When Y3AgSiS7 in P63 is calculated with r2SCAN shifted to the HSE06 gap, the index of refraction at 589 nm for light polarized perpendicular to the c-axis is 2.74 and the index of refraction along c at a wavelength of 589 nm is 2.69.
We ran r2SCAN+rVV10 shifted to the HSE06 gap on Al2Si2O9H4 in Cc and found that its real part of the refractive index for E ∥ b at 589 nm is 1.55, its n (λ = 589 nm, E at 22° to a) is 1.56 and its refractive index n for 589 nm light polarised at 31° to the c axis is 1.57. Experimentally, it has a refractive index of 1.563 (dickite, at 589 nm).
When Ga4ZnAs4S in R3m is calculated with r2SCAN shifted to the HSE06 gap, the index of refraction at 589 nm for light polarized perpendicular to the c-axis is 3.48 and the index of refraction along c at a wavelength of 589 nm is 3.47.
When Ca3GeCl8 in R-3m is calculated with r2SCAN+rVV10 shifted to the HSE06 gap, the index of refraction at 589 nm for light polarized perpendicular to the c-axis is 1.88 and the index of refraction along c at a wavelength of 589 nm is 1.81.
We ran r2SCAN shifted to the HSE06 gap+SOC on FrTcF8 in P4/nmm and found that its index of refraction at 589 nm for light polarized perpendicular to the c-axis is 1.85 and its index of refraction along c at a wavelength of 589 nm is 1.82.
When PuIn2MnO8 in Cmmm is calculated with r2SCAN shifted to the HSE06 gap, the n (E ∥ a, λ = 589 nm) is 2.69, the real part of the refractive index for E ∥ b at 589 nm is 2.50 and the index of refraction along c at a wavelength of 589 nm is 3.11.
We ran r2SCAN+rVV10 shifted to the HSE06 gap on V2O9Se2 in P21/c and found that its refractive index n for 589 nm light polarised at 36° to the c axis is 2.15, its real part of the refractive index for E ∥ b at 589 nm is 2.27 and its n (λ = 589 nm, E at 47° to a) is 2.36.
We ran r2SCAN+rVV10 shifted to the HSE06 gap on HgAgLiI4 in I-4 and found that its index of refraction at 589 nm for light polarized perpendicular to the c-axis is 2.30 and its index of refraction along c at a wavelength of 589 nm is 2.32.
When NaK3Cs4Br8 in R-3m is calculated with r2SCAN+rVV10 shifted to the HSE06 gap, the index of refraction at 589 nm for light polarized perpendicular to the c-axis is 1.66 and the index of refraction along c at a wavelength of 589 nm is 1.67.
We ran r2SCAN shifted to the HSE06 gap on Zn2LuNaF8 in I422 and found that its index of refraction at 589 nm for light polarized perpendicular to the c-axis is 1.50 and its index of refraction along c at a wavelength of 589 nm is 1.51.
When Ca6Si2O in P21/c is calculated with r2SCAN shifted to the HSE06 gap, the real part of the refractive index for E ∥ b at 589 nm is 3.67, the n (λ = 589 nm, E at 53° to a) is 3.78 and the refractive index n for 589 nm light polarised at 18° to the c axis is 3.77.
When UBr3F in C2/m is calculated with r2SCAN+rVV10 shifted to the HSE06 gap, the refractive index n for 589 nm light polarised at 28° to the c axis is 1.90, the n (λ = 589 nm, E at 14° to a) is 1.96 and the real part of the refractive index for E ∥ b at 589 nm is 2.03.
We ran r2SCAN shifted to the HSE06 gap on SmLi3S3 in R-3 and found that its index of refraction at 589 nm for light polarized perpendicular to the c-axis is 2.21 and its index of refraction along c at a wavelength of 589 nm is 2.25.
When PdNiZnF6 in P-31c is calculated with r2SCAN+U shifted to the HSE06 gap, the index of refraction at 589 nm for light polarized perpendicular to the c-axis is 1.65 and the index of refraction along c at a wavelength of 589 nm is 1.64.
When Be2NpLiH8 in P-3m1 is calculated with r2SCAN shifted to the HSE06 gap, the index of refraction at 589 nm for light polarized perpendicular to the c-axis is 2.13 and the index of refraction along c at a wavelength of 589 nm is 1.97.
We ran r2SCAN+U shifted to the HSE06 gap on Os2NiBa3O9 in P-3m1 and found that its index of refraction at 589 nm for light polarized perpendicular to the c-axis is 2.84 and its index of refraction along c at a wavelength of 589 nm is 2.80.
When Mn2CaBa4O9 in P321 is calculated with r2SCAN+U shifted to the HSE06 gap, the index of refraction at 589 nm for light polarized perpendicular to the c-axis is 2.12 and the index of refraction along c at a wavelength of 589 nm is 2.21.
We ran r2SCAN+rVV10 shifted to the HSE06 gap on MgGe2Br6 in C2/m and found that its n (λ = 589 nm, E at 32° to a) is 2.29, its real part of the refractive index for E ∥ b at 589 nm is 2.39 and its refractive index n for 589 nm light polarised at 44° to the c axis is 2.40.
When Aurivillius-phase W2Bi2O9 in Pbcn is calculated with r2SCAN shifted to the HSE06 gap, the n (E ∥ a, λ = 589 nm) is 2.47, the real part of the refractive index for E ∥ b at 589 nm is 2.44 and the index of refraction along c at a wavelength of 589 nm is 2.37.
We ran r2SCAN shifted to the HSE06 gap on SnCuLaS3 in P21/m and found that its refractive index at 589 nm normal to the bc plane is 2.92, its real part of the refractive index for E ∥ b at 589 nm is 2.94 and its index of refraction along c at a wavelength of 589 nm is 2.98.
We ran r2SCAN+rVV10 shifted to the HSE06 gap on KRbSiS3 in C2/m and found that its real part of the refractive index for E ∥ b at 589 nm is 1.89, its n (λ = 589 nm, E at 11° to a) is 1.99 and its refractive index n for 589 nm light polarised at 26° to the c axis is 1.99.
We ran r2SCAN shifted to the HSE06 gap+SOC on BiLaO3 in R3c and found that its index of refraction at 589 nm for light polarized perpendicular to the c-axis is 2.37 and its index of refraction along c at a wavelength of 589 nm is 2.31.
We ran r2SCAN+rVV10 shifted to the HSE06 gap on PtLaI in P-3m1 and found that its index of refraction at 589 nm for light polarized perpendicular to the c-axis is 2.43 and its index of refraction along c at a wavelength of 589 nm is 2.81.
When BaTm2Te4 in Pnma is calculated with r2SCAN+rVV10 shifted to the HSE06 gap, the n (E ∥ a, λ = 589 nm) is 3.07, the real part of the refractive index for E ∥ b at 589 nm is 3.21 and the index of refraction along c at a wavelength of 589 nm is 3.14.
We ran r2SCAN shifted to the HSE06 gap on AlTbTeO6 in P312 and found that its index of refraction at 589 nm for light polarized perpendicular to the c-axis is 1.86 and its index of refraction along c at a wavelength of 589 nm is 1.83.
We ran r2SCAN shifted to the HSE06 gap on Ag2GeO4 in Fddd and found that its n (E ∥ a, λ = 589 nm) is 6.62, its real part of the refractive index for E ∥ b at 589 nm is 2.58 and its index of refraction along c at a wavelength of 589 nm is 6.03.
We ran r2SCAN shifted to the HSE06 gap+SOC on ScI3 in R-3 and found that its index of refraction at 589 nm for light polarized perpendicular to the c-axis is 2.45 and its index of refraction along c at a wavelength of 589 nm is 2.35.
When C16H13N3O3 in R3 is calculated with r2SCAN+rVV10 shifted to the HSE06 gap, the index of refraction at 589 nm for light polarized perpendicular to the c-axis is 1.84 and the index of refraction along c at a wavelength of 589 nm is 1.86.
When VCaSbO6 in P-31c is calculated with r2SCAN shifted to the HSE06 gap, the index of refraction at 589 nm for light polarized perpendicular to the c-axis is 2.34 and the index of refraction along c at a wavelength of 589 nm is 2.16.
When Ba4SiBr4 in C2/m is calculated with r2SCAN+rVV10 shifted to the HSE06 gap, the refractive index n for 589 nm light polarised at 31° to the c axis is 2.43, the real part of the refractive index for E ∥ b at 589 nm is 2.11 and the n (λ = 589 nm, E at 12° to a) is 2.38.
We ran r2SCAN+rVV10 shifted to the HSE06 gap on Ag2ErDyTe4 in Cmm2 and found that its n (E ∥ a, λ = 589 nm) is 3.78, its real part of the refractive index for E ∥ b at 589 nm is 3.78 and its index of refraction along c at a wavelength of 589 nm is 3.71.
We ran r2SCAN+U shifted to the HSE06 gap on V4Co3CaO12 in P1 and found that its n (λ = 589 nm, E at 24° to b) is 2.81, its n (λ = 589 nm, E at 64° to a) is 2.90 and its n (λ = 589 nm, E at 27° to a) is 3.08.